DFT results

## Nb atom occupying an W site in amorphous Ta40W35Si25, mean over sites
RPBE on r2SCAN geometries results
remark: not checked against measurements; a learned potential made the glass; only 2 sites gave a value; sites were chosen for an easy hop of the host's atom
impurity–vacancy binding energy with a neighboring V_W (positive values mean attraction): 0.00 eV
vacancy exchange barrier with a neighboring W vacancy: 1.11 eV
vacancy-hop activation energy relative to W self-diffusion (migration barrier difference minus binding energy): -0.32 eV

## Pt atom occupying an W site in amorphous W39Si23N38, mean over sites
r²SCAN results
remark: not checked against measurements; a learned potential made the glass; only 2 sites gave a value; sites were chosen for an easy hop of the host's atom
impurity–vacancy binding energy with a neighboring V_W (positive values mean attraction): 0.11 eV
vacancy-hop activation energy relative to W self-diffusion (migration barrier difference minus binding energy): -0.31 eV

## Al on W's site in amorphous W2N, mean over sites
RPBE on r2SCAN geometries results
remark: not checked against measurements; a learned potential made the glass; sites were chosen for an easy hop of the host's atom
impurity–vacancy binding energy with a neighboring V_W (positive values mean attraction): -0.02 eV

## Pd atom occupying an W site in amorphous W2C, mean over sites
r²SCAN results
remark: not checked against measurements; a learned potential made the glass; only 1 site gave a value; sites were chosen for an easy hop of the host's atom
impurity–vacancy binding energy with a neighboring V_W (positive values mean attraction): -0.77 eV
vacancy exchange barrier with a neighboring W vacancy: 0.83 eV
vacancy-hop activation energy relative to W self-diffusion (migration barrier difference minus binding energy): 0.58 eV